When the (100) surface plane of tetragonal ZrNi$_2$Al$_5$ (I4/mmm) (10.0 Å thick) is calculated with EAM (force field), the surface energy is 1.14 J/m².

When tetragonal Ti$_2$IrCo$_2$PtAl$_2$ (P$\bar{4}$m2) is calculated with HISS, the density of states within about 0.4 eV of the Fermi level is 0.224 states/eV per atom, the spin polarisation near the Fermi level is 99.80 % and the largest spin moment on one atom is 1.782 μB.

When a sheet of Nb4GeSe8 (C2/m) (1 layer) is calculated with vdW-DF2 (remark: doubtful: it includes the strain energy of another functional's geometry), the formation energy is -0.59 eV per atom.

We ran mBEEF on the (110) surface plane of tetragonal Pd$_2$AgGa (P4/mmm) (8.2 Å thick) (remark: doubtful: it includes the strain energy of another functional's geometry) and found that its surface energy is 1.05 J/m².

We ran PBEsol+SOC on a sheet of MnS6F2 (C2/m) (1 layer) (remark: not the ground state) and found that its electron affinity is 4.05 eV.

When the (10$\bar{1}$0) surface plane of trigonal WMoC (P$\bar{3}$m1) (5.3 Å thick) is calculated with LDA, the density of states within about 0.2 eV of the Fermi level is 0.874 states/eV per atom.

We ran PET-OMAD-S (machine-learned potential) on a neutral C vacancy ($\mathrm{V_{C}}$) (site 1 of 6) in rhombohedral Al$_4$Hf$_2$ZrC$_6$ (R3m) (relative to the pure elements, supercell of 52 atoms) and found that its formation energy is 1.77 eV.

We ran PBEsol on the (100) surface plane of monoclinic Fe$_2$Pd$_3$Ni (C2/m) (3.9 Å thick) and found that its density of states within about 0.2 eV of the Fermi level is 1.062 states/eV per atom, its spin polarisation near the Fermi level is -68.94 % and its largest spin moment on one atom is 3.294 μB.

When the (001) surface plane of cubic Ti$_3$Cu$_2$O (P4$_1$32) (5.0 Å thick) is calculated with BEEF-vdW, the density of states within about 0.2 eV of the Fermi level is 1.055 states/eV per atom.

We ran HSE06 on IrSn (P-3m1) and found that its density of states within about 0.4 eV of the Fermi level is 0.282 states/eV per atom.

We ran optB86b-vdW on a neutral Mg-on-Zn antisite in Mg4LaZn (Pmma) (24-atom cell) and found that its density of states within about 0.4 eV of the Fermi level is 0.581 states/eV per atom.

We ran LDA on the (11$\bar{2}$0) surface plane of trigonal GaB$_2$P$_2$Sb (P3m1) (9.0 Å thick) (remark: doubtful: it includes the strain energy of another functional's geometry) and found that its surface energy is 0.96 J/m².